DFT results

r2SCAN run on Al2TeO6 (Pbcn), (021) surface finished: surface energy = 1.57 J/m^2
r2SCAN+U run on LuCu6Ta7O22 (C2), (20-1) surface (remark: perhaps lowered by a distortion) finished: surface energy = 1.04 J/m^2
r2SCAN run on Zr2OsPtSb2 (I-42d), (103) surface finished: surface energy = 1.82 J/m^2
r2SCAN run on LT-TiPtGe, (100) surface finished: surface energy = 2.17 J/m^2
r2SCAN run on Sc6O5N (P-3m1), (01-14) surface finished: surface energy = 1.20 J/m^2
r2SCAN run on ordered BeGe0.5Si0.5N2 (Pc), (110) surface (remark: may be polar) finished: surface energy = 2.31 J/m^2
r2SCAN run on Y4ZrRu2N (C2/c), (110) surface finished: surface energy = 1.35 J/m^2
r2SCAN+rVV10 run on MgBeSe2 (I-42d), (102) surface finished: surface energy = 0.62 J/m^2
r2SCAN+rVV10 run on KSnAsTe (P4/mbm), (201) surface finished: surface energy = 0.39 J/m^2
r2SCAN+rVV10 run on Hf2Te3 (R-3), (0001) surface finished: surface energy = 0.78 J/m^2
r2SCAN run on Mn4FeGe3 (P-31m), (11-22) surface finished: surface energy = 1.31 J/m^2
r2SCAN run on TiWRu4ZnSn (P4/mmm), (111) surface finished: surface energy = 2.50 J/m^2